Crystal & System & Theory & Remark & Result \\
\hline
a-InGaZnO4 (low density, 4.75 g/cc) & O atom (bonded to 2 In and 1 Zn at 1.90 to 2.03 Å), sample 2, generated by quenching, no defect introduced & r2SCAN with semicore states & such values missed their lab check; a learned potential made the glass & ¹⁷O C_Q 5.42 MHz \\
amorphous oxide with a metal composition of In:Ga:Zn = 5:1:6 & O atom (bonded to 2 In and 2 Zn at 1.92 to 2.26 Å), sample 4, generated by quenching, no defect introduced & LAK on r2SCAN geometries & such values missed their lab check; a learned potential made the glass; the sign means little, as η is near 1 & ¹⁷O C_Q -1.87 MHz \\
amorphous oxide with a metal composition of In:Ga:Zn = 1:3:6 & O atom (bonded to 1 In and 3 Zn; 3.12 Å from the defect) at an O vacancy holding one H (charge -1; as H on metal; the missing O was bonded to 1 Ga and 3 Zn; nearest metals Zn at 1.4 Å, Zn at 1.4 Å, Zn at 1.6 Å, Zn at 3.4 Å and Zn at 3.4 Å) & HSE06 on r2SCAN geometries & such values missed their lab check; a learned potential made the glass; metals trap two of the electrons, and in HSE06 such forms are almost never as stable as charge +1 & ¹⁷O C_Q 2.37 MHz \\
amorphous oxide with a metal composition of In:Ga:Zn = 10:1:1 & O atom (bonded to 2 In and 2 Zn at 1.98 to 2.14 Å), sample 4, generated by quenching, no defect introduced & r2SCAN & such values missed their lab check; a learned potential made the glass & ¹⁷O C_Q -1.79 MHz; EFG asymmetry parameter η 0.70 \\
amorphous oxide with a metal composition of In:Ga:Zn = 3:2:1 & O atom (bonded to 2 In and 1 Zn; 3.36 Å from the defect) at interstitial H (charge +1; as a hydroxyl; nearest metals Ga at 2.4 Å, Zn at 2.5 Å, Ga at 3.1 Å, In at 3.2 Å and Zn at 3.7 Å) & r2SCAN & such values missed their lab check; a learned potential made the glass & ¹⁷O C_Q 2.56 MHz; EFG asymmetry parameter η 0.15 \\
glassy Ga2O3 & O atom (bonded to 3 Ga; 3.66 Å from the defect) at interstitial H (charge +1; as a hydroxyl; nearest metals Ga at 2.4 Å, Ga at 2.6 Å, Ga at 2.6 Å, Ga at 3.1 Å and Ga at 3.4 Å) & r2SCAN & such values missed their lab check; a learned potential made the glass; includes a lasting rearrangement of the glass & ¹⁷O C_Q 5.73 MHz; EFG asymmetry parameter η 0.09 \\
amorphous oxide with a metal composition of In:Ga:Zn = 1:3:2 & O atom (bonded to 2 Ga and 1 Zn; 3.51 Å from the defect) at interstitial H (charge -1; as a hydroxyl; nearest metals Ga at 2.3 Å, Zn at 2.5 Å, Ga at 2.8 Å, Zn at 2.8 Å and Ga at 2.9 Å) & r2SCAN & such values missed their lab check; a learned potential made the glass; metals trap two of the electrons, and in HSE06 such forms are almost never as stable as charge +1 & ¹⁷O C_Q 5.60 MHz; EFG asymmetry parameter η 0.27 \\
amorphous oxide with a metal composition of In:Ga:Zn = 3:1:2 & O atom (neighbours Ga at 1.83 Å (which has 5 O), In at 2.09 Å (5 O), In at 2.10 Å (5 O); 3.17 Å from the defect) at an O vacancy holding one H (charge +1; as H on metal; the missing O was bonded to 4 In; nearest metals In at 2.0 Å, In at 2.3 Å, In at 2.4 Å, In at 2.4 Å and In at 3.4 Å) & HSE06 on r2SCAN geometries & such values missed their lab check; a learned potential made the glass; the structure isn't a minimum in HSE06; includes a lasting rearrangement of the glass & ¹⁷O C_Q 4.59 MHz; EFG asymmetry parameter η 0.08 \\
amorphous In-Ga-O with In:Ga = 3:1 & O atom (bonded to 4 In at 2.12 to 2.24 Å), sample 2, generated by quenching, no defect introduced & r2SCAN & such values missed their lab check; a learned potential made the glass & ¹⁷O C_Q -2.34 MHz; EFG asymmetry parameter η 0.46 \\
amorphous In-Zn-O with In:Zn = 1:5 & O atom (bonded to 1 In and 3 Zn; 3.35 Å from the defect) at an O vacancy (charge +2; the missing O was bonded to 4 Zn; nearest metals Zn at 2.1 Å, Zn at 2.5 Å, Zn at 2.6 Å, Zn at 2.7 Å and Zn at 3.7 Å) & LAK on r2SCAN geometries & such values missed their lab check; a learned potential made the glass; includes a lasting rearrangement of the glass & ¹⁷O C_Q -1.51 MHz \\
amorphous oxide with a metal composition of In:Ga:Zn = 1:1:4 & O atom (bonded to 4 Zn at 1.94 to 2.05 Å), sample 4, generated by quenching, no defect introduced & HSE06 on r2SCAN geometries & such values missed their lab check; a learned potential made the glass & ¹⁷O C_Q 3.96 MHz \\